compound & functional & Mn-Br distance (centre to ligand) [Å] & intrinsic atomic orbital charge on the central Mn [e] & Bader charge on the central Mn [e] \\
\hline
gaseous MnBr & PBE0-D3(BJ) & 2.381 & 0.76 & 0.68 \\